Calculated properties

| Compound | Space group | Case | Method | Remark | Result |
|---|---|---|---|---|---|
| cubic Y2O3 | Ia-3 | interstitial Ag | r²SCAN | the spin is unsure; a lower state may be missing; the guest may have taken a host atom's site | number of unpaired electrons (q = -1) 0.0 |
| AlSb | F-43m | C interstitial | r2SCAN+rVV10 | the spin is unsure; a lower state may be missing | number of unpaired electrons (q = +1) 1; number of unpaired electrons (q = 0) 2; number of unpaired electrons (q = -1) 1; number of unpaired electrons (q = -2) 0.0; local magnetic moment on the C atom in charge state +1, within its PAW sphere 0.37 μB; local magnetic moment on the C atom in charge state 0, within its PAW sphere 0.43 μB |
| 3R-MoS2 | - | Ni interstitial | r2SCAN+rVV10 | a lower state may be missing | number of unpaired electrons (q = +1) 1; number of unpaired electrons (q = 0) 0.0; local magnetic moment on the Ni atom in charge state +1, within its PAW sphere 0.46 μB |
| As2Se3 | C2/m | Sn on As's site, on the 4i site with 6 Se neighbours at a mean 2.68 Å | r2SCAN+rVV10 | - | number of unpaired electrons (q = +1) 0.0; number of unpaired electrons (q = 0) 1; local magnetic moment on the Sn atom in charge state 0, within its PAW sphere 0.15 μB |
| ceria (CeO2) | Fm-3m | Ge atom occupying a Ce lattice site | r²SCAN | - | number of unpaired electrons (q = +4) 0.0; number of unpaired electrons (q = +3) 1; number of unpaired electrons (q = +2) 0.0; number of unpaired electrons (q = 0) 0.0; local magnetic moment on the Ge atom in charge state +3, within its PAW sphere -0.01 μB |
| HfZrO4 | P-1 | interstitial Fe, an ordered alloy | r²SCAN | a lower state may be missing | number of unpaired electrons (q = +4) 4; number of unpaired electrons (q = +3) 3; number of unpaired electrons (q = 0) 2; number of unpaired electrons (q = -1) 1; number of unpaired electrons (q = -2) 0.0; local magnetic moment on the Fe atom in charge state +4, within its PAW sphere 3.12 μB |
| B4 ZnO | - | Ni interstitial | r²SCAN | a lower state may be missing | number of unpaired electrons (q = +2) 2; number of unpaired electrons (q = +1) 1; number of unpaired electrons (q = 0) 0.0; local magnetic moment on the Ni atom in charge state +2, within its PAW sphere 1.57 μB; local magnetic moment on the Ni atom in charge state +1, within its PAW sphere 0.88 μB |
| γ-InSe | R3m | interstitial N | r2SCAN+rVV10 | the spin is unsure; a lower state may be missing | number of unpaired electrons (q = 0) 1; number of unpaired electrons (q = -1) 0.0; local magnetic moment on the N atom in charge state 0, within its PAW sphere 0.60 μB |
| hafnon (HfSiO4) | - | Bi atom occupying a Hf lattice site | r²SCAN | - | number of unpaired electrons (q = +1) 0.0; number of unpaired electrons (q = 0) 1; number of unpaired electrons (q = -1) 0.0 |
| Si2ON2 | Cmc21 | S on O's site | r²SCAN | - | number of unpaired electrons (q = +1) 1; number of unpaired electrons (q = 0) 0.0; number of unpaired electrons (q = -2) 0.0 |
| ferroelectric LiNbO3 | R3c | Ti on Nb's site | r²SCAN | - | number of unpaired electrons (q = +3) 0.0; number of unpaired electrons (q = +2) 1; number of unpaired electrons (q = +1) 0.0; number of unpaired electrons (q = -1) 0.0 |
| ferroelectric orthorhombic HfO2 | - | Mn atom occupying a Hf lattice site | r²SCAN | - | number of unpaired electrons (q = +1) 2; number of unpaired electrons (q = 0) 3; number of unpaired electrons (q = -1) 4; number of unpaired electrons (q = -2) 5; local magnetic moment on the Mn atom in charge state +1, within its PAW sphere 2.87 μB; local magnetic moment on the Mn atom in charge state 0, within its PAW sphere 2.93 μB |